DFT results

formula	system	method	remark	quadrupole coupling C_Q of ¹⁷O [MHz]
amorphous InGaZnO4 of low density (5.53 g/cm³)	O atom (bonded to 3 In and 1 Zn; 3.71 Å from the defect) at an O vacancy (charge 0; the missing O was bonded to 3 In and 1 Ga; nearest metals In at 2.2 Å, Ga at 2.2 Å, In at 2.4 Å, In at 2.8 Å and In at 3.0 Å)	HSE06 on r²SCAN geometries	such values missed their lab check; a learned potential made the glass	-1.58